Computed values

Calculations on a Na substitutional on Be (NaBe) in BeSiAsP (Cc, #9) with the study of a defect (r2SCAN, against HSE06's band edges) yield a defect's formation energy in mid-gap, under the growth that favours it of 2.49 eV.